Simulation summary

When Be8 Hf1 Zr3 (Fmmm, #69) is calculated with OFR2 (remark: doubtful: it includes the strain energy of another functional's geometry), the excess enthalpy over a mechanical mixture of P6/mmm Be₂Hf and P6/mmm Be₂Zr is 0.857 meV atom⁻¹.